DFT results

gas-phase reaction Ta(NtBu)(NEtMe)3 + NH3 → Ta(NtBu)(NH2)(NEtMe)2 + HNEtMe / ωB97M(2)//PBE0-D3(BJ) (remark: not checked against measurements; the barrier from the reactants' complex may be much higher) / apparent enthalpy barrier of the single step at 298 K, relative to infinitely separated reactants: 26.6 kJ/mol
otherwise H-terminated Si(001)-2×1, band of the scissor of SiH2 bonded to two Si (one mode per cell) at the reacting site before the step Cl* + H* → HCl(g) (with one atom from each of two neighbouring top atoms that aren't dimerised (SiH-Cl and SiH-H); each site atom also has an outer H), 2.4 nm² cell / PBEsol (remark: not checked against measurements; rough, from few k-points) / sum of the two in-plane components of the infrared intensity per cell: 4.4 km/mol
gas-phase reaction TeMe(SH) → TeMe + SH / a collision-limit estimate on PBE0-D3(BJ) (remark: not checked against measurements; spin-orbit coupling is treated only roughly) / log10 k∞ (s⁻¹), upper bound, 200 °C: -7.9 / log10 k∞ (s⁻¹), upper bound, 300 °C: -3.6 / log10 k∞ (s⁻¹), upper bound, 400 °C: -0.6
In substituting for Te in free-standing monolayer 2H-MoTe2 / HSE06 / favoured charge state q for EF in the middle of the gap: 0.00 e / stable charge state, max.: 1 e / lowest thermodynamically stable charge state: -1 e
N on O's site in amorphous In-Ga oxide (In:Ga = 1:1), at an O site originally bonded to Ga at 1.90 Å, Ga at 1.92 Å, In at 2.24 Å / DD-PBE0 (remark: a learned potential made the glass; not checked against measurements, and a related check on crystals missed; a single hole may be bound too weakly; one site in one model; may include the glass's own relaxation; includes a lasting rearrangement of the glass) / effective correlation energy U_eff: -0.35 eV
hcp Zr bicrystal boundary of symmetric tilt type, GB plane (22-41), tilt axis [1-100] / r2SCAN (remark: this method missed its lab check; may depend on the cell's size) / grain boundary energy (γgb): 0.556 J/m2 / Vxs/A: 0.07 Å
clean RuAl(110) with adsorbed SF6, coverage 1.00 per nm², reacted: split into SF3 (on Ru), 2 × F (on Al and Ru) and F (on Al), 3 S-F bonds opened / r2SCAN+rVV10 (remark: this method missed its lab check; other products may be lower) / reactive chemisorption energy, gas-phase reference (negative = exothermic): -5.84 eV
elementary step CH3CH* + * → CH3* + CH* on Mo(321) / rev-vdW-DF2 / transition-state C–C bond length for the bond being broken: 1.98 Å / modulus of the imaginary harmonic frequency of the transition structure on a rigid slab: 518 cm-1 / transition-state net Bader charge of the adsorbate: -0.94 e / ZPVE correction to the forward barrier height: -0.07 eV